First-principles data

TiN(100) (clean surface), surface Ti atom (bonded to H and 5 N, and to Si of the adsorbate; 0.1 Å below the adsorbate-free surface's top heavy atom) beside intact adsorbed SiH3, at a coverage of 0.86/nm² / PBEsol ΔSCF on r2SCAN+rVV10 geometries (remark: its lab check passed, but had no case like this; its calibration, in a metal, may not carry over) / Ti 2p3/2 binding energy (referenced to the Fermi level, calibrated to one measured line) 454.86 eV
TiN(111)/Hf0.5Zr0.5O2/TiN(111) heterostructure with an orthorhombic Hf0.5Zr0.5O2 layer, Ti atom (bonded to 3 N at 2.07 to 2.11 Å and 1 O at 2.15 Å; 4.1 Å from the defect's centre; in the electrode's outer plane that the polarization points away from) at F on O's site (1.4 Å outside the electrode's outer plane that the polarization points away from) in a stack / PBEsol ΔSCF on r2SCAN geometries (remark: atoms' shifts narrowly missed their lab check; one small model of the interface; atoms move off their sites; the stack's own moments are left out) / Ti 2p3/2 BE (vs. EF, calibrated to one measured line) 455.22 eV / EB(Ti 2p) − mean EB(Ti 2p, defect-free electrode interior) -0.34 eV / initial-state term of the Ti 2p XPS chemical shift, measured from the mean peak position within the electrode of the model without the defect -0.26 eV / Ti 2p BE shift due to core-hole screening, relative to the mean line inside the electrode with the defect absent -0.08 eV
MgO(100) (clean surface), Ti atom (bonded to 4 O, and to O of the surface) of intact adsorbed Ti(OiPr)4, at a coverage of 0.57/nm² / HSE06 ΔSCF on r2SCAN+rVV10 geometries (remark: its lab check passed, but had no case like this; its calibration, in a metal, may not carry over; less sure, as electrons probably drifted into a level that the hole pulls down; less sure for a transition metal in a compound) / BE(Ti 2p3/2) relative to E_vac of the surface prior to adsorption (single-line experimental calibration) 462.05 eV
AlN(10-10) (clean surface), Ti atom (in Cl3Ti; bonded to 3 Cl, and to 2 N of the surface) of the adsorbed product of the step TiCl4 → TiCl3* + Cl*, at a coverage of 1.08/nm² / HSE06 ΔSCF on r2SCAN+rVV10 geometries (remark: its lab check passed, but had no case like this; its calibration, in a metal, may not carry over; the product may have lower forms; less sure, as electrons probably drifted into a level that the hole pulls down; less sure for a transition metal in a compound) / BE(Ti 2p3/2) relative to E_vac of the surface prior to adsorption (single-line experimental calibration) 461.66 eV
(-111)-oriented monoclinic HfO2 after surface hydroxylation (2.3 × 10¹⁴ terminal and 2.3 × 10¹⁴ bridging OH groups/cm²), Ti atom (bonded to 4 F, and to 2 O of the surface) of intact adsorbed TiF4, at a coverage of 0.76/nm² / HSE06 ΔSCF on r2SCAN+rVV10 geometries (remark: its lab check passed, but had no case like this; its calibration, in a metal, may not carry over; less sure, as electrons probably drifted into a level that the hole pulls down; less sure for a transition metal in a compound) / BE(Ti 2p3/2) relative to E_vac of the surface prior to adsorption (single-line experimental calibration) 464.66 eV
pristine (101) facet of anatase TiO2, surface Ti atom (bonded to 5 O, and to O of the adsorbate; 0.7 Å below the adsorbate-free surface's top heavy atom) beside intact adsorbed EtOH, at a coverage of 0.86/nm² / r2SCAN ΔSCF on r2SCAN+rVV10 geometries (remark: its calibration, in a metal, may not carry over; less sure for a transition metal in a compound) / BE(Ti 2p3/2) relative to E_vac of the surface prior to adsorption (single-line experimental calibration) 463.44 eV
bare, unpassivated (001) surface of the C54 polymorph of TiSi2, surface Ti atom (bonded to H and 8 Si; level with the adsorbate-free surface's top heavy atom) beside intact adsorbed SiH(NMe2)3, at a coverage of 0.64/nm² / PBEsol ΔSCF on r2SCAN+rVV10 geometries (remark: its lab check passed, but had no case like this; the thin slab distorts; the surface is metastable, as it has a lower form; its calibration, in a metal, may not carry over) / Ti 2p3/2 binding energy (referenced to the Fermi level, calibrated to one measured line) 453.79 eV
clean (0001) surface of titanium, surface Ti atom (bonded to 9 Ti, and to 2 C and 2 O of the adsorbate; 0.3 Å above the adsorbate-free surface's top heavy atom) beside reacted Mo(CO)6 (split into C4MoO4 (on Ti), C (on Ti), O (on Ti) and CO (on Ti)), at a coverage of 0.84/nm² / RPBE ΔSCF on r2SCAN+rVV10 geometries (remark: its lab check passed, but had no case like this; other products may be lower) / Ti 2p3/2 binding energy (referenced to the Fermi level, calibrated to one measured line) 454.09 eV / Ti 2p3/2 relative binding energy (substrate line set to zero) 0.35 eV